Simulation summary

crystal  symmetry  system  theory  remark  result  observed
NbZr3O8  I4/mmm  -  optB88-vdW  doubtful  DOS within ~0.4 eV of E_F 0.339 states/eV per atom  -
C  R-3m, no. 166  (0001) biaxial strain, ε = +2%  HSE  -  theoretical band-gap energy 0.00 eV  unstrained C (phase not stated): band gap = 5.5 eV (indirect)